Computed values

formula  space group  functional  calculated widest gap near the Fermi level [eV]  calculated gap between filled and empty levels [eV]
rhombohedral Rb4CdP2  #166  PBEsol  0.666  0.666